DFT results

Crystal & Symmetry & Case & Theory & Substitution energy E_sub [eV] \\
\hline
TiTaAl4 & I-4m2 & Cd_Al (next to 8 Al and 4 Ti), 1 in every 16 substituted & GGA-PBEsol & 0.71 \\
CdHg2Zn3S6 & P3m1 & Ga_Zn (site 1 of 3), 1 in every 12 substituted & HSE & 1.24 \\